Calculated properties

According to GGA-PBEsol, Cu3 O4 Ti1(010) (Cm) (5.9 Å slab) has a conduction band minimum below the vacuum level of 5.57 eV.

At the HISS level, Co3 Ni2 Pd1(110) (P4/mmm) (5.3 Å slab) (remark: doubtful: the cells may be in different spin or electronic states, so their differences needn't come from the stated change) shows a magnetization M of 1.46 Bohr magnetons per atom.

At the GGA-PBEsol level, Mg4Pt4Zn3In (P-43m) shows an ω_max(Γ) of the simulation cell of 276.8 cm^-1.

At the r²SCAN level, a (001)-oriented slab of Au4 Cu2 Zn3 (thickness: approx. 12 Å, indexing: ordered cell, substitution: Ag for outermost Au) shows a workfunction of 4.22 eV.

According to r²SCAN+D3(BJ), Bi1 Cu1 Se1 Te1 (R-3m) has an average volume per atom of 26.6 Å³ per atom.

According to GGA-PBEsol, neutral Sb on the Ru site (Sb_{Ru}) in Hf1 Ru1 Sb1 (F-43m) (simulation box of 24 atoms) has a density of states N(E) averaged over approximately EF ± 0.4 eV of 0.451 states/eV per atom.

At the HSE level, BeZn2Hg2Te5 (Pm) shows a strong-absorption onset (α = 10 μm⁻¹) of 2.406 eV, a R at 589 nm of 30.19 %, an optical constant n at 589 nm of 3.392, a 589 nm extinction coefficient of 0.380, an optical constant n at 193 nm of 1.887 and a 193 nm extinction coefficient of 2.322.

At the r²SCAN+rVV10 level, Se4 Ta2 Te2 W1 (P3m1) shows a lattice constant a of 3.474 Å and a c-axis lattice parameter of 20.72 Å.